Calculated properties

compound; functional; minimum adsorbate–surface O–Mo distance [Å]; minimum adsorbate–surface C–Mo distance [Å]; longest O-C bond length in the adsorbate [Å]; intra-adsorbate O–H bond length [Å]
COOH/Mo(110) adsorption system; rev-vdW-DF2; 2.19; 2.16; 1.37; 0.98